luzonite Ga0.75Al0.25As, interstitial Ag atom, an ordered alloy by DD-RSH-CAM (remark: the guest may have taken a host atom's site) -> r_min(Ag–As), charge state q = -1 2.43 Å